Simulation summary

SSeSn2 [No. 26], isolated sheet, 2 layers
functional: r2SCAN+rVV10
cleavage energy: 0.52 J/m²

B2CrO6Zn [No. 148], neutral interstitial O (O_i), 40-atom cell, from the pure elements
functional: DFT-r2SCAN
formation energy E_f: 2.98 eV

RhSn4 [No. 68], (110) face, 11.1 Å film
functional: DFT-PBEsol
N(E) within ~0.2 eV of EF: 0.399 states/eV per atom

PbSSeSn [No. 8], P incorporated on the Se sublattice (P_Se) (next to 2 Pb and 3 Sn), 1 in 6
functional: SevenNet-0 (machine-learned potential)
remark: doubtful: it includes the strain energy of another functional's geometry
substitutional energy: 1.04 eV

Al5GaSr4 [No. 38]
functional: PET-OMAD-S (machine-learned potential)
shear modulus (VRH average): 21.81 GPa
E_VRH: 53.46 GPa
frequency of the highest optical mode at Γ in the computed cell: 324.0 cm⁻¹
VRH Poisson's ratio: 0.226
longitudinal sound speed in the polycrystalline material: 4.366 km/s
transverse wave speed cT in a polycrystalline solid: 2.599 km/s

Al2Hf2Pt [No. 127], neutral interstitial Pt (Pt_i), 40-atom cell
functional: DFT-PBEsol
N(E) within ~0.4 eV of EF: 0.352 states/eV per atom

CdHgZn3Se5 [Cm]
functional: DFT-r2SCAN
absorption edge at α = 10 μm⁻¹: 2.675 eV
R at 589 nm: 23.32 %
real part of the complex refractive index at 589 nm: 2.837
real part of the complex refractive index at 193 nm: 1.834
extinction coefficient κ (λ = 193 nm): 2.080

Cd15Se16Y [No. 229]
functional: rVV10
N(E) within ~0.4 eV of EF: 0.072 states/eV per atom